Compound  Case  Method  Remark  Result
bare β-Ga$_2$O$_3$(010)  ordered monolayer of the phosphonic acid C6H7O3P (R-PO(OH)2 → RPO3H* + H*, R = phenyl, H* on a surface anion), 1.46 molecules/nm², 1 per cell  rev-vdW-DF2  protons moved, so the layer isn't quite the equation's product  number of adsorbate–surface bonds averaged over the molecules 2 per molecule; bond length ⟨r(O_mol–Ga_surf)⟩ 1.84 angstrom
bare wurtzite ZnO(10-10)  ordered monolayer of the sulfonic acid C6H6O3S (R-SO3H → RSO3* + H*, R = phenyl, H* on a surface anion), 2.98 molecules per nm², 1 per cell  rev-vdW-DF2  -  number of adsorbate–surface bonds averaged over the molecules 2 per molecule; bond length ⟨r(O_mol–Zn_surf)⟩ 2.00 angstrom
bare TiN(100)  ordered monolayer of the phosphonic acid C6H2F5O3P (R-PO(OH)2 → RPO3H* + ½ H2, R = pentafluorophenyl), 3.74 molecules per nm², 2 per cell  rev-vdW-DF2  -  number of adsorbate–surface bonds averaged over the molecules 2 per molecule; bond length ⟨r(O_mol–Ti_surf)⟩ 2.09 angstrom
bare (-111) surface of the monoclinic polymorph of ZrO$_2$  ordered monolayer of the phosphonic acid C12H11O3P (R-PO(OH)2 → RPO3H* + H*, R = biphenyl-4-yl, H* on a surface anion), 2.25 molecules/nm², 1 per cell  rev-vdW-DF2  protons moved, so the layer isn't quite the equation's product  number of adsorbate–surface bonds averaged over the molecules 3 per molecule; bond length ⟨r(O_mol–Zr_surf)⟩ 2.19 angstrom